Simulation summary

- CH3CH adsorbed on Ru(10-11): rev-vdW-DF2 (remark: this method missed its lab check; some starts fell apart, so it may be short-lived) E_f (vs. CH4(g), H2(g)) 0.69 eV
- gaseous SiH, name: silylidyne radical: binary-encounter-Bethe (BEB) theory on Hartree-Fock orbitals with an ωB97M-V threshold (remark: not checked against measurements) incident electron energy at maximum ionization cross section 46 eV